Computed values

Compound, Case, Functional, Shortest non-bonded adsorbate Al to surface H distance [Å], Largest Δd(Al-Cl) on adsorption [Å]
"AlMe2Cl adsorbed on diamond(100)-(2×1), with one H on each dimer atom", "coverage 0.99 per nm², intact", r²SCAN+rVV10, 2.50, 0.012